Calculated properties

Q: What does RPBE//r²SCAN+rVV10 give for the reaction O-GaEt2* + N2O → O-GaEt(OEt)* + N2 (oxidant's insertion; following O-H* + GaEt3 → O-GaEt2* + C2H6; the grafted Ga is bonded to one O and one OH of the surface) on α-cristobalite SiO2(101) with 4.9 single silanols per nm² (1.63 nm² cell) (remark: not checked against measurements)?
A: The reactant adsorption energy (negative if bound) is 0.13 eV, the final-state energy with the by-product desorbed, referenced to the isolated reactants is -2.80 eV, the reaction energy ΔEr before product desorption, referenced to the separated reactants is -2.69 eV and the energy required to desorb the gaseous product is -0.11 eV.

Q: What does HSE06-D3(BJ)//r²SCAN+rVV10 with a CCSD(T) cluster correction give for the etch step (*N)2(*NH)Si(CF3) + HF(g) → (*N)2(*NH)SiF + CHF3(g) (HF replacing CF3) on β-Si₃N₄(0001) slab capped with 6.0 NH₂/nm² and 6.0 NH/nm² (computational cell spanning 1.50 nm² in the surface plane) (remark: not checked against measurements)?
A: The reactant adsorption energy (negative if bound) is -0.50 eV, the ΣE(isolated products) − ΣE(isolated reactants) is -1.86 eV, the reaction energy before product desorption (relative to isolated reactants) is -2.14 eV and the E_des of the gaseous product is 0.28 eV.